Computed values

[r²SCAN] CuAu (space group P4/mmm), slip by 1/6[11-2] on (111) (remark: not checked against measurements): theoretical shear strength from the maximum slope of the γ-surface slip path, with relaxation only perpendicular to the slip plane = 6.62 GPa, γ-surface energy at the full slip vector, atoms relaxed only perpendicular to the slip plane = 215 mJ/m²